Computed values

crystal	space group	theory	electron effective mass m* [m₀]
SrBi2S4	R-3m	r2SCAN+rVV10+SOC	0.31